{"compound": "FeCoSb₄", "space_group": "P2/m", "system": "neutral Fe-on-Sb antisite (next to 2 Co and 1 Fe), 24-atom cell, chemical potentials of the pure elements", "method": "MS0", "remark": "doubtful: it includes the strain energy of another functional's geometry", "formation enthalpy [eV]": 2.62}
{"compound": "LaYBiTe", "space_group": "R3m", "system": "neutral Y monovacancy, 52-atom cell, chemical potentials of the pure elements", "method": "r2SCAN+SOC", "remark": "doubtful: it includes the strain energy of another functional's geometry", "formation enthalpy [eV]": 1.73}
{"compound": "CoAl5", "space_group": "I4/mcm", "system": "neutral Al-on-Co antisite, 24-atom cell, Co-rich", "method": "PET-OMat-S (machine-learned potential)", "formation enthalpy [eV]": 3.29}
{"compound": "K₃YCl₆", "space_group": "R3̄", "system": "neutral Ne interstitial defect, 30-atom cell, chemical potentials of the pure elements", "method": "r2SCAN+rVV10", "remark": "doubtful: it includes the strain energy of another functional's geometry", "formation enthalpy [eV]": 0.13}
{"compound": "HfTi₄N₄", "space_group": "I4/m", "system": "neutral Ti-on-Hf antisite, 36-atom cell, chemical potentials of the pure elements", "method": "PET-OMAD-S (machine-learned potential)", "formation enthalpy [eV]": -0.19}
{"compound": "Si8Ge3Sn5", "space_group": "P1", "system": "neutral Si vacancy (site 1 of 8), 32-atom cell, from the pure elements", "method": "r2SCAN", "formation enthalpy [eV]": 2.09}
{"compound": "In3PAsSb", "space_group": "P-4m2", "system": "neutral In interstitial, 24-atom cell, from the pure elements", "method": "HSE06", "remark": "doubtful: it includes the strain energy of another functional's geometry", "formation enthalpy [eV]": 2.40}
{"compound": "Pb₄AsI₅", "space_group": "P1̄", "system": "neutral Pb-on-I antisite (site 1 of 3), 30-atom cell, chemical potentials of the pure elements", "method": "LDA", "remark": "doubtful: it includes the strain energy of another functional's geometry", "formation enthalpy [eV]": 3.18}